[r²SCAN] Al3Pd4Ca (space group R-3m): resistivity–mean free path product along the worst axis = 15.5 ×10⁻¹⁶ Ω m²
[r²SCAN] SnIn3Sr (space group Cmcm): resistivity–mean free path product along the worst axis = 59.9 ×10⁻¹⁶ Ω m²